Crystal, Symmetry, Case, Functional, Remark, Shortest nearest-neighbor distance [Å]
LaAuS2, R-3m, "(10-10) surface, 7.7 Å film", HSE06 hybrid DFT, doubtful: two programs disagree under PBEsol, 2.261
Al3PAs2, C2, -, HSE06 hybrid DFT, -, 2.386
CsCl2, C2/m, -, DFT (PBEsol), -, 2.181
CaAg3Ga3, P21/m, -, DFT (PBEsol), -, 2.592
Gd2Si2O7, P21/c, -, DFT (PBEsol), -, 1.631
Zr6C3O2, C2/m, -, r2SCAN meta-GGA, -, 2.240
Fe2ScYCGe2, Cm, -, DFT (PBEsol), -, 1.750
AuCuNi3Sn2, Cm, -, r2SCAN meta-GGA, -, 2.356
CoRh, P2/m, -, DFT (PBEsol), -, 2.513
AuAgSn2, P21/m, -, DFT (PBEsol), -, 2.847
CdAg2GeSeTe3, Cm, -, HSE06 hybrid DFT, -, 2.401
Ru5Nb2Ti3, P2/m, -, r2SCAN meta-GGA, -, 2.641